First-principles data

gaseous RuMe4⁺ (cation of: tetramethylruthenium) was studied in ωB97M-V//ωB97X-D3(BJ), where its ground state multiplicity M equals 2.

gaseous WCp(CO)(NO)⁺ (cation of: carbonyl(cyclopentadienyl)(nitrosyl)tungsten) was studied in ωB97M-V//ωB97X-D3(BJ), where its ground state multiplicity M equals 2.

gaseous CoHCl was studied in ωB97M-V//PBE0-D3(BJ), where its electronic ground-state spin multiplicity equals 4.

Within ωB97M-V//ωB97X-D3(BJ), gaseous LuF (name: lutetium monofluoride) is found to have a ground state multiplicity M of 1.

Within ωB97M-V//ωB97X-D3(BJ), gaseous WFCl3⁻ (anion of: trichlorofluorotungsten) is found to have a ground state multiplicity M of 4.

Within ωB97M-V//ωB97X-D3(BJ), gaseous RuI2(CO)⁻ (anion of: carbonyldiiodoruthenium) is found to have a ground state multiplicity M of 2.

Within ωB97M-V//ωB97X-D3(BJ), gaseous InMePh⁺ (cation of: methyl(phenyl)indium) is found to have a ground state multiplicity M of 1.

Within ωB97M-V//PBE0-D3(BJ), gaseous NiCl2(py) (py: pyridine) is found to have an electronic ground-state spin multiplicity of 3.

gaseous Ni(allyl)2⁺ (cation of: bis(allyl)nickel) was studied in ωB97M-V//ωB97X-D3(BJ), where its ground state multiplicity M equals 2.

Within ωB97M-V//ωB97X-D3(BJ), gaseous IrH2F2⁺ (rearranged, cation of: difluorodihydridoiridium) is found to have a ground state multiplicity M of 3.

Within ωB97M-V//ωB97X-D3(BJ), gaseous SnMeCl (name: chloro(methyl)tin) is found to have a ground state multiplicity M of 1.

Within ωB97M-V//ωB97X-D3(BJ), gaseous Ti(OtBu)3⁻ (anion of: tris(tert-butoxo)titanium) is found to have a ground state multiplicity M of 1.

gaseous Pd(acac)⁺ (cation of: (acetylacetonato)palladium) was studied in ωB97M-V//ωB97X-D3(BJ), where its ground state multiplicity M equals 1.

gaseous RhCl3 was studied in ωB97M-V//PBE0-D3(BJ) (remark: a ground state's spin is unsure), where its electronic ground-state spin multiplicity equals 1.

Within ωB97M-V//ωB97X-D3(BJ), gaseous Nb((CH3)3CN)(CH3NCH2)(N(CH3)2)2 is found to have a multiplicity of the most stable spin state of 2.

Within ωB97M-V//ωB97X-D3(BJ), gaseous MoCl3 is found to have a multiplicity of the most stable spin state of 4.

Within ωB97M-V//ωB97X-D3(BJ), gaseous NO2⁺ (cation of: nitrogen dioxide) is found to have a ground state multiplicity M of 1.

gaseous Sn(OtBu)2 was studied in ωB97M-V//PBE0-D3(BJ), where its electronic ground-state spin multiplicity equals 1.

Within ωB97M-V//PBE0-D3(BJ), gaseous Cu(MeCp)2 is found to have an electronic ground-state spin multiplicity of 2.

gaseous MoCl(OMe) (name: chloro(methoxo)molybdenum) was studied in ωB97M-V//ωB97X-D3(BJ), where its ground state multiplicity M equals 5.

gaseous NiBr(NH2)⁻ (anion of: amidobromonickel) was studied in ωB97M-V//ωB97X-D3(BJ), where its ground state multiplicity M equals 2.

Within ωB97M-V//ωB97X-D3(BJ), gaseous CoF(CO)2⁻ (anion of: dicarbonylfluorocobalt) (remark: spin-contaminated) is found to have a ground state multiplicity M of 2.

Within ωB97M-V//ωB97X-D3(BJ), gaseous MoF4I is found to have a multiplicity of the most stable spin state of 2.

gaseous MnI3⁺ (rearranged, cation of: manganese triiodide) was studied in ωB97M-V//ωB97X-D3(BJ), where its ground state multiplicity M equals 6.